{"formula": "GaN(10-10) surface without adsorbates", "case": "recoil ejection of Ga from the surface, kick 25° from the outward normal at a random open azimuth to the Ga atom with 3 Ga-N bonds to the surface, 0.26 Å below the highest atom, 0.99 nm² cell at 0 K", "xc": "r2SCAN meta-GGA", "mean length of its Ga-N bonds to the surface before the kick [Å]": 1.87, "net Bader charge of the kicked gallium atom prior to recoil [e]": 1.49, "pre-recoil average Bader net charge of the nitrogen atoms bonded to it [e]": -1.55}